Task: estimate the ωB97M-V//r²SCAN+rVV10 result for BMe3 adsorbed on α-cristobalite SiO2(101) with 4.9 single silanols per nm² (undissociated, 0.61 molecules/nm²) (remark: the same calculation in r2SCAN+rVV10 missed its lab check).
Answer: binding energy to the surface (negative if bound) -0.43 eV

Q: What does rev-vdW-DF2//r²SCAN+rVV10 give for C2H6 adsorbed on hydroxylated monoclinic HfO2(-111), with 2.3 terminal OH, 2.3 bridging OH and 2.3 H2O per nm² (coverage 0.76 per nm², intact) (remark: not checked against measurements)?
A: The binding energy to the surface (negative if bound) is -0.28 eV.

Task: estimate the ωB97M-V//r²SCAN+rVV10 result for thiophene adsorbed on hydroxylated α-Al2O3(0001), with 15.3 bridging OH per nm² (undissociated, 0.73 molecules/nm²) (remark: not checked against measurements).
Answer: binding energy to the surface (negative if bound) -0.54 eV

Task: estimate the r²SCAN+rVV10 result for W(NtBu)2(NMe2)2 adsorbed on Si(100)-(2×1), with one H on each dimer atom (undissociated, 0.42 molecules/nm²) (remark: not checked against measurements).
Answer: binding energy to the surface (negative if bound) -0.68 eV